the reaction Ti(CH3CH(CH3)O)2(NH)* → Ti(CH3CH(CH3)O)(NH)* + CH3CH(CH3)O* on N/Ti-terminated TiN(100) was studied in RPBE//rev-vdW-DF2, where its E_a from the adsorbed reactant equals 1.72 eV.
Within spin-polarized r2SCAN+rVV10 on geometries relaxed without spin, a metal–insulator–metal stack (P42/nmc ZrO2 (100) film, TiN (111) electrodes with Ti termination, short-circuited) (8 cation planes thick, clamped to the polar phase's lattice, pseudocubic indices, fourfold axis in the plane along the polar phase's long axis, rock-salt TiN strained to fit the film, abrupt single-domain model) (remark: not checked against measurements) is found to have a relative energy (same capacitor with a polar film = 0) of -4 meV per formula unit.
the aqueous cleavage of the Si-N bond of SiCl(OH)2-NHSiH3 (a cluster model of nitride with leftover Cl) by H3PO4 (explicit solvation by 3 further H2O, 1 mol dm⁻³ etchant, by an associative mechanism) was studied in r2SCAN-D4/SMD//B3LYP-D4 (remark: this method missed its lab check; ωB97M-V's Si-N barriers are far below those from measured etch rates), where its free energy of activation ΔG_act (25 °C, max. rise from reactants or any prior minimum) equals 38.5 kJ/mol and its log10(k_Eyring/s⁻¹) per bond at 25 °C with 1 mol/L etchant equals 6.1.
Within r2SCAN+rVV10//rev-vdW-DF2, AlCl2I(a) → AlCl2(a) + I(a) on the Al-terminated (001) face of θ-CuAl2 (remark: this method puts whole depositions too far uphill) is found to have a Δ_rE for separately adsorbed species of -0.12 eV.
Ta_{Zr} in baddeleyite (zirconia) (lowest-energy configuration for each charge state) was studied in HSE06 (remark: the supercell may bias an open shell's anisotropy; not checked against measurements), where its hydrostatic strain-induced shift in formation energy for charge state q = 0 at ΔV/V = -1.5% equals -39 meV, its hydrostatic strain-induced shift in formation energy for charge state q = 0 at ΔV/V = +1.5% equals 44 meV, its ΔE_form (-2% biaxial strain, (001) plane, q = 0) equals -119 meV, its ΔE_form (+2% biaxial strain, (001) plane, q = 0) equals 88 meV, its strain-induced shift in formation energy for charge state q = 0, uniaxial stress along [100], ε = -1% equals -12 meV and its strain-induced shift in formation energy for charge state q = 0, uniaxial stress along [100], ε = +1% equals 11 meV.
Within harmonic transition-state theory on optB88-vdW//rev-vdW-DF2, the reaction TiCl4* + SiH3* → TiCl3* + SiH3Cl* on Si-terminated C49-TiSi2(021) (axes a < c < b) (remark: the same calculation in rev-vdW-DF2 missed its lab check on barriers; a lower minimum lies just before the saddle; DFT didn't follow the whole path) is found to have a log10 of the forward reaction rate per site in s⁻¹ at unit coverages and 200 °C of 2.9, a log10 of the forward reaction rate per site in s⁻¹ at unit coverages and 300 °C of 4.5 and a log10 of the forward reaction rate per site in s⁻¹ at unit coverages and 400 °C of 5.6.
The reaction Si-CH3 + H2 → Si-H + CH4 of one molecule with one Si-CH3 bond in organosilicate glass (SiCOH) with one methyl group to three Si (modelled as Si30C10O55H30) (at one 1.83 Å bond picked for a low transition state, with the attacked Si bonded to 3 O and 1 C, and the leaving C to 3 H and 1 Si at angles of 107°, 112° and 113° to the bond) was studied in r2SCAN on r2SCAN+rVV10 geometries (remark: not checked against measurements; the glass is a bond-switching model), where its pre-reactive complex energy relative to the separated reactants (free molecule and empty glass) equals -0.02 eV.
a 3-atom silver cluster on oxygen-covered Ru(0001) (1/4 monolayer, hcp hollows, 2×2) (lowest-energy structure lying parallel to the surface) was studied in r2SCAN+rVV10 (remark: the slab's magnetism may be an artefact), where its shortest Ag-Ag internuclear distance in the cluster equals 2.77 Å, its minimum distance to surface Ru atoms equals 2.77 Å, its net atomic charge summed over the cluster, Bader method equals 0.33 e, its cluster net spin magnetic moment from Hirshfeld analysis equals 0.0 Bohr magnetons and its metal–support adhesion energy of the whole cluster, with the free cluster held in its adsorbed shape (positive if bound) equals 5.59 eV.